Computed values

amorphous In-Ga-O with In:Ga = 2:1, In atom (neighbours O at 2.12, 2.18, 2.19, 2.24 and 2.37 Å; H at 1.79 Å; nearest metal In at 3.20 Å; 1.79 Å from the defect) at an O vacancy holding one H (charge -1; as H on metal; the missing O was bonded to 2 In and 1 Ga; nearest metals Ga at 1.6 Å, In at 1.9 Å, In at 2.4 Å, In at 3.1 Å and Ga at 3.1 Å)
functional: r²SCAN ΔSCF
remark: not checked against measurements; a learned potential made the glass; metals trap two of the electrons, and in HSE06 such forms are almost never as stable as charge +1; without the cell's charged background, about 0.2 eV higher per unit of positive charge
In 3d core-level binding energy shift relative to the In average in the defect-free film: -0.08 eV

In₂O₃ with an amorphous structure, In atom (with a share of the trapped electrons; neighbours O at 2.08, 2.20, 2.23 and 2.27 Å; nearest metal In at 3.09 Å; 1.98 Å from the defect) at an O vacancy (charge 0; the missing O was bonded to 4 In; nearest metals In at 1.7 Å, In at 2.0 Å, In at 2.3 Å, In at 2.7 Å and In at 3.4 Å)
functional: r²SCAN ΔSCF
remark: not checked against measurements; a learned potential made the glass
In 3d core-level binding energy shift relative to the In average in the defect-free film: -0.12 eV